First-principles data

Q: What does SevenNet-l3i5 (machine-learned potential) give for tetragonal Rb2AsOF5 (I4mm, #107)?
A: The compression modulus is 14 GPa.

Task: estimate the HSE06 hybrid DFT result for hexagonal Ti2NAs (P63/mmc, #194).
Answer: compression modulus 203 GPa

Task: estimate the PET-OMAD-S (machine-learned potential) result for Ti2CuAl (Amm2).
Answer: compression modulus 116 GPa

Q: What does DFT (PBEsol) give for cubic RuPtGaAl (F-43m, #216)?
A: The compression modulus is 218 GPa.

Q: What does HSE06 hybrid DFT give for orthorhombic MnFe2 (Cmcm, #63)?
A: The compression modulus is 348 GPa.

Task: estimate the PET-OMAD-S (machine-learned potential) result for tetragonal Hf2WCu (P4/mmm, #123).
Answer: compression modulus 137 GPa

Task: estimate the PET-OMat-S (machine-learned potential) result for monoclinic Y6In3PN2 (C2/m, #12).
Answer: compression modulus 71 GPa

Task: estimate the PET-OMat-S (machine-learned potential) result for rhombohedral Eu3MgSe2Te2 (R3m, #160).
Answer: compression modulus 41 GPa

Task: estimate the DFT (PBEsol) result for monoclinic Cs3RbAu2P2 (Pm, #6).
Answer: compression modulus 20 GPa

Task: estimate the PET-MAD-S 1.6 (machine-learned potential) result for rhombohedral Nb2WB6 (R-3m, #166).
Answer: compression modulus 217 GPa

Task: estimate the PET-OMAD-S+D3(BJ) (machine-learned potential) result for monoclinic Cu4Zr2Se5S (Cm, #8).
Answer: compression modulus 67 GPa

Q: What does MACE-MPA-0+D3(BJ) (machine-learned potential) give for monoclinic Y2H2SeS3 (Pm, #6)?
A: The compression modulus is 29 GPa.

Task: estimate the PET-OMAD-S (machine-learned potential) result for trigonal BaMgNa2V2O8 (P-3, #147).
Answer: compression modulus 72 GPa

Task: estimate the HSE06 hybrid DFT result for tetragonal LaFeNiSi2 (I-4m2, #119).
Answer: compression modulus 128 GPa

Q: What does DFT (PBEsol) give for tetragonal MgBeSi2As4 (I-4, #82)?
A: The compression modulus is 71 GPa.

Task: estimate the HSE06 hybrid DFT result for monoclinic Ca2HfZrAs4 (P2/m, #10).
Answer: compression modulus 77 GPa

Task: estimate the DFT (PBEsol) result for cubic MgPt6Ag (Fm-3m, #225).
Answer: compression modulus 225 GPa

Task: estimate the DFT (PBEsol) result for rhombohedral LaPtZn2 (R3m, #160).
Answer: compression modulus 86 GPa

Task: estimate the PET-OMAD-S (machine-learned potential) result for tetragonal Hg3SnSeTe3 (P4/mmm, #123).
Answer: compression modulus 54 GPa

Task: estimate the PET-MAD-S 1.6 (machine-learned potential) result for monoclinic MgGaTlSe2Te2 (C2, #5).
Answer: compression modulus 30 GPa

Task: estimate the DFT (PBEsol) result for tetragonal W2MoAl (P42/mmc, #131).
Answer: compression modulus 259 GPa

Task: estimate the PET-OMat-S (machine-learned potential) result for tetragonal TiNi2Ga (P4/mmm, #123).
Answer: compression modulus 150 GPa

Q: What does r2SCAN meta-GGA give for trigonal Hf3C2N (P-3m1, #164)?
A: The compression modulus is 256 GPa.

Task: estimate the MACE-MPA-0 (machine-learned potential) result for Hf2Ta2CN3 (Cmmm).
Answer: compression modulus 307 GPa